First-principles data

Within r²SCAN, MoPt5 (Cmmm) is found to have an elastic tensor component C44 of 92.3 GPa, an elastic tensor component C55 of 134 GPa and an elastic tensor component C66 of 108 GPa.
Ta2TiS4 (C2/m, monoclinic) was studied in r²SCAN, where its elastic tensor component C46 equals 13.7 GPa.
creedite (Ca3Al2(SO4)(OH)2F8·2H2O) was studied in r²SCAN, where its elastic tensor component C46 equals -3.2 GPa.
Within r²SCAN, ScCr6Ge6 (Amm2) is found to have an elastic tensor component C44 of 83.2 GPa, an elastic tensor component C55 of 92.5 GPa and an elastic tensor component C66 of 88.7 GPa.